DFT results

Task: estimate the r²SCAN result for CaGaSbS in R3m, No. 160.
Answer: volume per atom 31 A^3/atom

Task: estimate the r²SCAN result for Li3AsO4 in P-43n.
Answer: volume per atom 10 A^3/atom

Task: estimate the r²SCAN result for UNi₅ in F4̄3m, No. 216 (+2% (001) biaxial strain).
Answer: volume per atom 13 A^3/atom

Q: What does GGA-PBEsol give for LaY₂ScP₄ in Imma, No. 74 (-2.25% (001) biaxial strain)?
A: The volume per atom is 22 A^3/atom.

Q: What does rVV10 give for ZrTaSnSe₆ in Cm, No. 8?
A: The volume per atom is 26 A^3/atom.

Q: What does DFT-LDA give for RuCuAl₄ in P4/mmm, No. 123 (+1.5% (001) biaxial strain)?
A: The volume per atom is 16 A^3/atom.

Q: What does PET-OMAD-S+D3(BJ) (machine-learned potential) give for ScPS4 in P-1?
A: The volume per atom is 20 A^3/atom.

Q: What does r²SCAN give for CoPd in Pmma (at 20 GPa)?
A: The volume per atom is 12 A^3/atom.